Calculated properties

With PET-MAD-S 1.6 (machine-learned potential), we obtain for Ta2Hf6Si2GeC [C2] an average volume per atom of 17 Å³/atom. Calculations on a neutral La vacancy in La2Ir4AlSn3 [P-4m2] (30-atom cell, from the pure elements) with PBEsol yield an energy of formation of 4.3 eV. With rVV10, we obtain for the Se_Cl^{0} defect in SbSeCl [P2_1/m] (calculated in a cell of 24 atoms) a computed widest DOS gap near the Fermi level E_F of 0.699 eV and a computed highest occupied to lowest unoccupied eigenvalue gap of 0.000 eV. With r2SCAN, we obtain for the Va_Mg^{0} defect in Mg4RbP2As [P4/mmm] (calculated in a cell of 32 atoms) an average outward movement of the atoms coordinating the defect site of 0.077 angstrom and a largest displacement of a host atom of 0.170 angstrom. Calculations on CaEuFe4Si4 [Cmmm] with PBEsol yield a bulk modulus of 121 GPa. With BEEF-vdW, we obtain for the (10-10) surface of Ca6Pd2Ge (calcium palladium germanide) [P-62m] (t_film = 6.7 Å) a computed bandgap energy of 0.0 eV. Calculations on the (11-20) surface of intermetallic LaIrZn [P-6m2] (t_film = 4.3 Å) with r²SCAN+D3(BJ)-ATM+SOC (remark: doubtful) yield an average DOS within approximately ±0.2 eV of the Fermi level of 0.367 states/eV per atom. Calculations on a sheet of GeSeTe [P3m1] (2 layers) with LDA yield a cleaving energy of 0.3 J/m². In the lab, Mo3S4 (R-3) shows a band gap of 0 eV (Mo6PbS8 type, a metal, no gap). Calculations on Chevrel-phase Mo3S4 with PBE0-1/3 yield a computed widest DOS gap near the Fermi level E_F of 0.723 eV. Calculations on TiVMo2N4 [P-6m2] with r2SCAN yield a unit cell dimension a of 2.815 angstrom and a cell length c of 11.08 angstrom. With rMS-RPBEl, we obtain for Re3Ta3S11Cl [P-1] (well-separated dopants) (remark: doubtful: it includes the strain energy of another functional's geometry) a defect–defect interaction energy (negative if attractive) of 0.282 eV. Calculations on S substituting for O (3-fold site) in Ca4Al6O13 [I-43m] (7.69% S) with DD-RSH-CAM yield a computed widest DOS gap near the Fermi level E_F of 6.568 eV and a computed highest occupied to lowest unoccupied eigenvalue gap of 6.568 eV. With MACE-MPA-0 (machine-learned potential), we obtain for the (10-10) surface of La3NiIn3Ge2 (lanthanum nickel indium germanide) [P-62m] (t_film = 6.5 Å) an E_surf of 0.8 J/m². With PBEsol, we obtain for Hf substituting for Zr (site 1 of 2) in Zr4C2TeSe [P-6m2] (1 in 16) an average DOS within approximately ±0.4 eV of the Fermi level of 0.243 states/eV per atom. Calculations on the (100) surface of FeLaCN [P4/nmm] (t_film = 3.6 Å) with r²SCAN+rVV10 yield an E_surf of 2.0 J/m². Calculations on the Rh_Hf defect in zircon-type hafnium silicate (site fraction 1/8) with DD-r²SCANH yield a computed highest occupied to lowest unoccupied eigenvalue gap of 3.153 eV, a total spin moment m_s of the cell of 1 μB and a highest spin moment of any atom of 0.661 μB.